Calculated properties

Task: estimate the LC-ωPBE-D3(BJ)/SMD//B3LYP-D4 result for the aqueous cleavage of the Si-C bond of Si(OH)3-CH2Si(OH)3 (a cluster model of SiC or SiCO) by acid hydrolysis with H3O⁺ (3 further explicit waters, etchant at 1 mol/L, dissociative path) (remark: this method missed its lab check; probably too high, as the hydronium must stay beside the bond).
Answer: Gibbs free energy of the reactant complex relative to the separated reactants at 25 °C 32.8 kJ mol⁻¹, free energy of TS1 (H transfer) relative to isolated reactants at 25 °C 164.6 kJ mol⁻¹, IM1 Gibbs energy minus the sum of the isolated reactant Gibbs energies (bond unbroken, T = 25 °C) 144.2 kJ mol⁻¹, Gibbs energy of the Si–C cleavage/H-transfer transition state (TS2) at 25 °C measured from the reactants at infinite separation 164.0 kJ mol⁻¹, free energy of INT2 (bond broken, no replacement group bound) with respect to the isolated reactants at 25 °C 150.4 kJ mol⁻¹ and ΔG(separated reactants → product complex) at 25 °C -43.2 kJ mol⁻¹

Q: What does PBE0-D3(BJ)/SMD//B3LYP-D4 give for the Si–N bond-breaking reaction of the SiCN model cluster Si(CH$_{3}$)$_{3}$-NHSiH$_{3}$ with HF and HCl in water (3 further explicit waters, etchant at 1 mol/L, its parts already together, direct path with no adduct) (remark: this method missed its lab check)?
A: The Gibbs free energy of the reactant complex relative to the separated reactants at 25 °C is -18.3 kJ mol⁻¹, the relative Gibbs energy of the TS at 25 °C (Si-F formation, Si-N cleavage and 2 H transfers, separated reactants = 0) is 26.8 kJ mol⁻¹ and the ΔG(separated reactants → product complex) at 25 °C is -57.2 kJ mol⁻¹.